GGA-PBEsol predicts that scheelite-type AgTcO₄ (I4₁/a) (ε = +3% along [001], all other strain components zero) has a me* of 1.03 m0.
r2SCAN+D3(BJ) gives WMoS₃Se (Cm) (biaxial ε∥ = -0.75%, (100) plane) (remark: doubtful) a me* of 0.58 m0.
rev-vdW-DF2 gives Na₃HF₂ (C2/m) a me* of 1.03 m0.
r2SCAN+rVV10 gives MnCoC₂O₆ (R3̄) a me* of 2.18 m0.
GGA-PBE predicts that ScInO₃ (R3c) (remark: doubtful) has a me* of 0.39 m0.
GGA-PBEsol gives In2AlPAs2 (Cm) (at 8 GPa) a me* of 0.08 m0.
LDA predicts that Mg₂TiGeO₆ (R3) (ε_[0001] = +0.8%, uniaxial) has a me* of 1.28 m0.
LDA predicts that TiSiO4 (Cmmm) has a me* of 0.82 m0.
GGA-PBEsol predicts that aphthitalite (K₃NaS₂O₈) (under 5 GPa pressure) has a me* of 0.51 m0.
GGA-PBEsol gives γ-Si₃N₄ (+2.4% biaxial strain parallel to (001), zero out-of-plane strain) a me* of 0.38 m0. In experiments on Si3N4 (amorphous), the electron mass is 0.5 m_e (film, approximate value).
GGA-PBE predicts that Ge₅SiN₈ (F4̄3m) (ε_[001] = +0.5%, uniaxial) has a me* of 0.39 m0.
GGA-PBE predicts that Sr2HfTiO6 (Pmm2) (remark: doubtful) has a me* of 1.28 m0.